Simulation summary

GeMoCSn [Pmm2]; GGA-PBEsol; lattice parameter a: 3.479 angstrom; lattice constant b: 3.584 angstrom; lattice parameter c: 6.029 angstrom; crystallographic density D_x: 6.612 g/cm³; mean nearest-neighbor separation: 2.160 angstrom
NaScMn4As4 [C2/m]; GGA-PBEsol; lattice parameter a: 11.35 angstrom; lattice constant b: 3.845 angstrom; lattice parameter c: 7.552 angstrom; crystallographic density D_x: 6.276 g/cm³; mean nearest-neighbor separation: 2.465 angstrom; β (conventional cell): 109.4 °
MgInAlO4 [Imma], -2.25% biaxial strain in the (001) plane; r²SCAN; lattice parameter a: 5.788 angstrom; lattice constant b: 5.989 angstrom; lattice parameter c: 8.785 angstrom; crystallographic density D_x: 5.020 g/cm³; mean nearest-neighbor separation: 1.967 angstrom; distance from aluminum to the closest atom in its first coordination shell: 1.927 angstrom
Al6Cu2PtMn3 [P2/m], pressurized to 4.5 GPa; GGA-PBE; lattice parameter a: 7.309 angstrom; lattice constant b: 2.786 angstrom; lattice parameter c: 8.327 angstrom; crystallographic density D_x: 6.870 g/cm³; mean nearest-neighbor separation: 2.563 angstrom; mean distance between the platinum site and the 12 closest atoms: 2.691 angstrom